| Compound | Symmetry | System | Method | Remark | Isotropic ⁷³Ge hyperfine coupling a [MHz] | Axial ⁷³Ge hyperfine coupling b (A∥ = a + 2b) [MHz] |
|---|---|---|---|---|---|---|
| zinc-blende SiGe | F-43m | vacancy of Si, an ordered alloy, charge -2, spin 1, about C3v symmetry, nucleus: Ge with 4 Si at 2.40 to 2.42 Å, 4.12 Å from the atom with the most spin, mean of 6 alike | DD-PBE0 on HSE06 geometries | the ground state is unsure; the isotropic part lacks core polarization | -4.25 | -0.89 |
| diamond-cubic Ge | Fd-3m | N on Ge's site, at the measured lattice, charge 0, spin 1/2, about C3v symmetry, nucleus: Ge with 4 Ge at 2.45 to 2.46 Å, 8.26 Å from the atom with the most spin, mean of 6 alike | r²SCAN on HSE06 geometries | probably depends on the cell's size; sensitive to the k-mesh; rough, as it's sensitive to the k-mesh; the isotropic part lacks core polarization | -8.70 | -0.23 |
| rutile GeO2 | P42/mnm | vacancy of Ge, charge -3, spin 1/2, about C1 symmetry, nucleus: Ge with 6 O at 1.86 to 1.92 Å, 1.92 Å from the atom with the most spin | PBEsol on HSE06 geometries | the isotropic part lacks core polarization | 10.8 | 0.19 |
| diamond cubic silicon | No. 227 | pair made of germanium at a substitutional site and an interstitial nitrogen atom, charge 0, spin 1/2, about Cs symmetry, nucleus: Ge with 4 Si at 2.41 to 2.49 Å, part of the defect, 3.98 Å from the atom with the most spin | DD-PBE0 on HSE06 geometries | the isotropic part lacks core polarization | 0.06 | 0.02 |